Compound	Space group	Case	Method	Remark	Result
Al	Fm-3m	cleavage through a sheet of interstitial H in the (111) plane, 14.52 H per nm² or 1 per primitive cell of the plane, neutral cell, cut between atomic planes 2.30 Å apart	DFT-r2SCAN	not checked against measurements; the guests by themselves already part the crystal	relaxed cleavage energy (sum over both faces) 1.054 J m-2
copper	#225	(111) cleavage through a layer of interstitial H, Γ_H = 6.03 nm⁻² (1 per 3 primitive 2D cells), cell charge q = 0, cleaved between atomic planes spaced by 2.06 Å	DFT-r2SCAN	not checked against measurements	relaxed cleavage energy (sum over both faces) 2.41 J m-2
cobalt	#194	brittle cleavage along a (0001) sheet of Cu solutes occupying Co lattice sites, Γ_Cu = 4.78 nm⁻² (1 per 4 primitive 2D cells), cell charge q = 0, cleaved between atomic planes spaced by 1.98 Å	r2SCAN on rescaled PBEsol geometries	not checked against measurements	relaxed cleavage energy (sum over both faces) 4.19 J m-2
Be	P63/mmc	cleavage on the (0001) plane, cut between atomic planes 1.78 Å apart	r2SCAN+rVV10 on r2SCAN geometries	not checked against measurements	relaxed W_sep (1×1 cell, total for the two surfaces) 3.99 J m-2; unrelaxed cleavage energy (total for both faces) 4.04 J m-2; maximum traction under rigid separation (estimated at the r2SCAN peak-traction opening) 39.4 GPa
NaCl	Fm-3m	cleavage on the (100) plane, cut between atomic planes 2.80 Å apart, with Na and Cl outermost on both sides	HSE06 on r2SCAN geometries	not checked against measurements	relaxed W_sep (1×1 cell, total for the two surfaces) 0.292 J m-2
ruthenium	#194	(0001) cleavage through a layer of interstitial H, Γ_H = 3.95 nm⁻² (1 per 4 primitive 2D cells), cell charge q = 0, cleaved between atomic planes spaced by 2.13 Å	PBEsol on rescaled r2SCAN geometries	not checked against measurements	relaxed cleavage energy (sum over both faces) 5.51 J m-2
scandium trialuminide	#221	cleavage along the (110) plane, L12 structure, cut between atomic planes 1.44 Å apart, with Al and Sc outermost on one side and Al on the other	RPBE on rescaled r2SCAN geometries	not checked against measurements	relaxed W_sep (1×1 cell, total for the two surfaces) 2.65 J m-2; unrelaxed cleavage energy (total for both faces) 2.77 J m-2; maximum traction under rigid separation (estimated at the r2SCAN peak-traction opening) 16.8 GPa